Within DFT (r2SCAN), diffusion of the interstitial N along the coincidence interface of NiAl(110) with N-terminated wurtzite AlN(000-1) (coincidence-site match of 8:11 surface cells, θ = 12.4°, AlN strain 3.7%, -2.7%) (remark: this method missed its lab check; an idealized interface) is found to have a segregation energy from the same defect in bulk NiAl (negative if bound) of -2.21 eV.